Computed values

| Compound | Space group | System | lab value | Functional | Remark | Result |
|---|---|---|---|---|---|---|
| cubic strontium stannate | - | ε_biax = +3% in the (111) plane | - | PBEsol | - | harmonic mean of the directional hole effective masses 1.109 m₀; strain energy 20.82 meV/atom; average of the two in-plane principal stresses (tension taken as positive) 8.222 GPa |
| AlMoO2 | R-3m, no. 166 | under 4 GPa | - | PET-OMAD-S (machine-learned potential) | - | V/N 10.6 Å3/atom |
| scheelite-type barium molybdate | - | ε_biax = +1.5% in the (001) plane | unstrained BaMoO4 (scheelite, I41/a): density = 4.975 g/cm³; unstrained BaMoO4 (tetragonal, I41/a): a = 5.58, c = 12.82 Å | HSE06 | - | unit-cell edge length a 5.707 Å; length of lattice vector c 12.59 Å; ρ 4.814 g cm⁻³; average nearest-neighbor distance 1.928 Å; shortest O nearest-neighbour distance 1.763 Å; longest O–neighbour distance in the first coordination sphere 1.763 Å |
| Mg2Pb3S5 | C2/m, no. 12 | - | - | PBEsol | - | CBM effective mass 0.24 m₀ |
| Al4Pt6CaSr | P6/mmm, no. 191 | - | - | r2SCAN | doubtful | electronic density of states near the Fermi level (within about 0.4 eV) 0.253 states/eV per atom |
| Cd4Mg4Te3SSe4 | P1, no. 1 | - | - | PET-OMat-S (machine-learned potential) | - | bulk modulus K 31 GPa |
| MgSbTe2Cl | C2/m, no. 12 | - | - | PBEsol | - | bulk modulus K 26 GPa |
| ZnKN3O6 | R3, no. 146 | - | - | PBEsol | - | modulus of rigidity (Hill average) 17.97 GPa; aggregate Young's modulus Y (VRH) 46.04 GPa; second-order elastic constant C11 56.85 GPa; second-order elastic constant C12 19.43 GPa; second-order elastic constant C13 25.52 GPa |